DFT results

formula & functional & remark & E$_{ads}$ (vs. isolated atom, negative = bound) [eV] \\
\hline
a single Ir adatom on Ir(111) with Mg in a quarter of its top layer & GGA-PBEsol & the same calculation in r2SCAN+rVV10 missed its lab check on metal adatoms; the added element's arrangement is assumed & -6.876 \\
a single Au adatom on one layer of pseudomorphic Au on Ru(0001) & GGA-PBEsol & the same calculation in r2SCAN+rVV10 missed its lab check on metal adatoms; the added element's arrangement is assumed & -2.618 \\
lone Ir ad-atom on Rh(100) & r2SCAN+rVV10 & this method missed its lab check on metal adatoms; the program warned about an electronic state; functionals disagree on its spin & -6.171 \\
isolated Ir adatom on Cu(111) under 1.5% biaxial tensile strain & GGA-PBEsol & the same calculation in r2SCAN+rVV10 missed its lab check on metal adatoms; functionals disagree on its spin & -4.921 \\
lone Sn ad-atom on Mo(110) & GGA-PBEsol & the same calculation in r2SCAN+rVV10 missed its lab check on metal adatoms & -4.712 \\
isolated Pd adatom on H-passivated Si(111) with one H per top-layer Si atom & rev-vdW-DF2 & the same calculation in r2SCAN+rVV10 missed its lab check on metal adatoms; it lies within the top layers, so is no ordinary adatom & -3.032 \\
a single N adatom on bare ZrN(100) & r2SCAN+rVV10 & not checked against measurements; the program warned about an electronic state & -4.439 \\
Al self-adatom on Al(111) with 25 at.% Co in the outermost layer & RPBE & the same calculation in r2SCAN+rVV10 missed its lab check on metal adatoms; the adatom is partly embedded, or the surface buckles under it; the clean slab's structure differs between functionals; the added element's arrangement is assumed & -3.832 \\
isolated Mo adatom on O-covered W(110) (0.5 ML O in threefold hollows, 2×1 structure) & r2SCAN+rVV10 & this method missed its lab check on metal adatoms; the adatom is metastable, as it's lower once it enters or rearranges the surface & -3.631 \\
lone Nb adatom on Ti-terminated TiN(111) with nothing else adsorbed & RPBE & the same calculation in r2SCAN+rVV10 missed its lab check on metal adatoms; the program warned about an electronic state; the slab's magnetism may be an artefact & -5.009 \\
adsorbed Ru monomer on C-modified Co(0001) (¼ ML C) & RPBE & the same calculation in r2SCAN+rVV10 missed its lab check on metal adatoms; the adatom is metastable, as it's lower once it enters or rearranges the surface; the added element's arrangement is assumed & -5.691 \\
Cu adatom on pseudomorphic 2 ML Ti/Ta(110) & RPBE & the same calculation in r2SCAN+rVV10 missed its lab check on metal adatoms; the added element's arrangement is assumed & -3.108 \\
single Hf adatom on a MoS$_2$ monolayer & HSE06+D3(BJ)//r2SCAN+rVV10 & the same calculation in r2SCAN+rVV10 missed its lab check on metal adatoms; the adatom is metastable, as it's lower once it enters or rearranges the surface & -2.972 \\